Calculated properties

## CeNiAlSi3 (Cmcm)
r2SCAN results
mean nearest-neighbour distance of Si: 2.442 Å